First-principles data

amorphous SiO2 with 4.1 OH/nm², reaction O-H* + Hf(OiPr)4 → O-Hf(OiPr)3* + iPrOH (Hf(OiPr)4 = tetraisopropoxohafnium) at a full inhibitor layer of bis(dimethylamino)dimethylsilane (bound by SiMe2(NMe2)2 + H* → SiC4H12N* + C2H7N; 2.1 per nm²), less one molecule per cell,, supercell area of 1.45 nm² | optB88-vdW//r²SCAN+rVV10 (remark: not checked against measurements; an unconfirmed saddle; one patch of a glass that a learned potential made; the reference layer relaxed to a lower form; the slab has a lower form) | transition-state level, with the zero of energy at the separated reactants: -1.38 eV | transition-state energy difference between the inhibited and uninhibited surfaces (inhibited − uninhibited, each at its best site): 0.22 eV
IGZO (InGaZnO4) (P2/m), (N_O + V_O) complex, cation-ordered, O sites with 2 Ga + 2 Zn (mean 2.03 Å) and 3 In + 1 Zn (mean 2.12 Å) neighbours, moment 1 μB in charge state +2 and 0 μB in charge state +1, metastable configuration at charge +1 | HISS (remark: the pair isn't bound at some charges; such values missed their lab check) | reorganisation energy λ for q = +2, starting at the q = +1 equilibrium geometry: 1.27 eV | Huang–Rhys factor in charge state +2, starting from the geometry of charge state +1: 47 | ħΩ (charge +2, +2/+1 configuration coordinate): 23 meV | reorganisation energy λ for q = +1, starting at the q = +2 equilibrium geometry: 1.17 eV | Huang–Rhys factor in charge state +1, starting from the geometry of charge state +2: 42 | ħΩ (charge +1, +2/+1 configuration coordinate): 24 meV